DFT results

## Pb2MgSbP (Cmc21)
HSE06 hybrid DFT results
ρ: 6.915 g/cm3
avg. NN distance rNN: 2.768 Å
a: 4.477 Å
cell length b: 16.35 Å
c-axis length: 7.760 Å
⟨dNN⟩ (P site, 6-fold coordination): 2.881 Å

## C4H10N4O2 (P-1)
r2SCAN+rVV10 results
remark: doubtful
harmonic mean of the directional hole effective masses: 5.477 mₑ